Computed values

AuBa2LiAs2 (P-6m2) was studied in N12, where its atomic volume equals 26.6 Å^3/atom. Within DFT-r2SCAN, GaPt2Zr (P42/mmc) is found to have an atomic volume of 16.7 Å^3/atom.